First-principles data

Mn3NiRh2As3 in Amm2
functional: r²SCAN
maximum spin moment within an atomic sphere: 3.93 μ_B

CuTa₂O₆ in No. 12
functional: r²SCAN+U
mean atoms-in-molecules (AIM) charge on Cu: 1.33 e
mean atoms-in-molecules (AIM) charge on Ta: 2.96 e
mean atoms-in-molecules (AIM) charge on O: -1.21 e